Computed values

## spinel Ti2MgO4, +3% (110) biaxial strain, out-of-plane dimension fixed
PBEsol results
density of states within about 0.4 eV of the Fermi level: 0.639 states/eV per atom
energy relative to the unstrained cell: 23.26 meV/atom
mean in-plane stress, positive in tension: 10.90 GPa